Task: estimate the r2SCAN+D3(BJ) result for C6Cl4O2 (P21/c) (at 1.5 GPa).
Answer: first-shell C bond distance (max.) 1.481 Å and volume strain εV -8.545 %

Task: estimate the rVV10 result for Ge8H19AlCl2N2 (P2_1).
Answer: me* 1.70 mₑ

Q: What does DFT-HSE06 give for InGa4N5 (Cm)?
A: The volume per atom is 12.1 Å³/atom.

Task: estimate the DFT-PBEsol result for Ta4Co5P5 (I-4) (at a pressure of 4 GPa).
Answer: volume per atom 14.2 Å³/atom

Task: estimate the DFT-r2SCAN result for cubic SrTaO3 ((110) biaxial strain, ε∥ = +4.5%, ε⊥ = 0).
Answer: electronic DOS in a window of about ±0.2 eV centered on the Fermi energy 0.261 states/eV per atom, E_strained − E_unstrained 66.11 meV per atom and average in-plane stress (tensile positive) 16.22 GPa

Q: What does DFT-r2SCAN give for CeNiSi (I41md)?
A: The electronic DOS in a window of about ±0.2 eV centered on the Fermi energy is 1.350 states/eV per atom, the modulus of rigidity (Hill average) is 30.64 GPa, the modulus of elasticity (Hill average) is 84.22 GPa, the elastic tensor component C11 is 143.8 GPa, the elastic tensor component C12 is 87.97 GPa and the elastic tensor component C13 is 94.33 GPa.

Q: What does MN15 give for KTlC2O6 (R-3)?
A: The onset of the high-absorption region (α ≥ 10/μm) is 6.684 eV, the power reflection coefficient at 589 nm is 5.757 %, the refractive index at a wavelength of 589 nm is 1.631, the extinction coefficient κ (λ = 589 nm) is 0.000, the refractive index at a wavelength of 193 nm is 2.136 and the extinction coefficient κ (λ = 193 nm) is 0.119.

As measured, URu2Si2 (I4/mmm) has a density of 10.1 g/cm³ (body-centred tetragonal) and a = 4.128, c = 9.592 Å (ThCr2Si2 type, 294 K).
Task: estimate the DFT-PBEsol result for URu2Si2 (I4/mmm) (remark: not the ground state).
Answer: ρ 10.42 g/cc, mean nearest-neighbor separation 2.514 Å, lattice parameter a 4.089 Å, c 9.461 Å and average Ru-site bond length (4 nearest neighbors) 2.362 Å

Q: What does HSE12s give for PdNiInSn (P4mm) (-3.6% strain along [001], no Poisson relaxation)?
A: The electronic DOS in a window of about ±0.2 eV centered on the Fermi energy is 0.255 states/eV per atom and the average vF is 9.482 10⁵ m/s.

Q: What does DFT-PBEsol give for Er2Zr2O7 (C2/m)?
A: The volume per atom is 16.0 Å³/atom.

Q: What does MACE-MPA-0 (machine-learned potential) give for CaNiO3 (Pm-3m)?
A: The lowest optical phonon frequency at Γ (imaginary shown as negative) is -86.24 1/cm.

Task: estimate the DFT (LDA) result for L12 titanium trialuminide (-3% strain along [110], no Poisson relaxation).
Answer: electronic DOS in a window of about ±0.2 eV centered on the Fermi energy 0.564 states/eV per atom, average vF 5.252 10⁵ m/s, E_strained − E_unstrained 11.43 meV per atom and uniaxial stress σ (positive in tension) -8.076 GPa